DFT results

β-Si3N4(0001) surface terminated with 6.0 NH2 and 6.0 NH per nm², band of the twist of NH2 bonded to Hf and Si (one mode per cell) at the reacting site after the step N-H* + Hf(NEtMe)4 → N-Hf(NEtMe)3* + HNEtMe, 1.5 nm² cell
functional: GGA-PBEsol
remark: not checked against measurements; the product may have lower forms; rough, from few k-points
IR intensity per cell summed over both in-plane directions: 110 km/mol

(101) surface of α-cristobalite SiO2 with 4.9 Q³ silanols/nm², band of the Si-O stretch of OH bonded to Si (mixed with the bend of OH bonded to Si; motion of the slab's own bonds; the lower in wavenumber of 2 such; one mode per cell) at the reacting site after the step O-H* + Hf(MeCp)2Me(OMe) → O-Hf(MeCp)2Me* + MeOH, 1.6 nm² cell
functional: GGA-PBEsol
remark: not checked against measurements; the product may have lower forms
per-cell infrared absorption intensity for light polarized normal to the surface: 63 km/mol

hydroxylated monoclinic HfO2(-111), with 2.3 terminal OH and 2.3 bridging OH per nm², band of the antisymmetric Hf-O stretch of O bonded to three Hf and Mo (mixed with the Mo-O stretch of OH bonded to Hf and Mo; the 3rd highest in wavenumber of 3 such; one mode per cell) at the reacting site after the step O-MoF5* + H2O → O-MoF4(OH)* + HF (earlier: MoF6 binds at O-H and loses F as HF), 1.3 nm² cell
functional: GGA-PBEsol
remark: not checked against measurements; other bonds also changed, which the equation doesn't show; the product may have lower forms; less sure, as it couples to atoms that were held
per-cell infrared absorption intensity for light polarized normal to the surface: 11 km/mol

a-InGaZnO4 terminated by OH at an areal density of 6.9 nm⁻², band of the Si-O stretch of O bonded to Ga and Si (mixed with the Ga-O stretch of O bonded to Ga and Si; one mode per cell) at the reacting site before the step O-H* + O-SiMe2(NMe2)* → (O)2SiMe2* + HNMe2 (earlier: SiMe2(NMe2)2 binds at O-H and loses NMe2 as HNMe2), 1.2 nm² cell
functional: rev-vdW-DF2
remark: not checked against measurements; one small patch, and a learned potential made the glass
per-cell infrared absorption intensity for light polarized normal to the surface: 53 km/mol

uncovered (110) face of molybdenum, band of the umbrella of CH3 bonded to O (one mode per cell) at the reacting site before the step OMe* → O* + CH3* (earlier: OMe is adsorbed alone), 1.1 nm² cell
functional: GGA-PBEsol
remark: not checked against measurements
per-cell infrared absorption intensity for light polarized normal to the surface: 6.1 km/mol

p(2×2) asymmetric-dimer phase of bare Si(100), band of the bend of CH bonded to two C and Hf (the 5th highest in wavenumber of 6 such; 2 modes per cell) at the reacting site after the step HfCp(NMe2)3 → Hf(C5H5)(NMe2)2* + NMe2*, 1.2 nm² cell
functional: r2SCAN+rVV10
remark: not checked against measurements; the product may have lower forms
per-cell infrared absorption intensity for light polarized normal to the surface: 0.4 km/mol

Ru(0001), with a quarter layer of O in hcp hollows (2×2), band of the Mo-Cl stretch of Cl bonded to Mo and Ru (one mode per cell) at the reacting site after the step MoO2Cl2 → MoO2Cl* + Cl*, 1.0 nm² cell
functional: rev-vdW-DF2
remark: not checked against measurements; the product may have lower forms
per-cell infrared absorption intensity for light polarized normal to the surface: 0.8 km/mol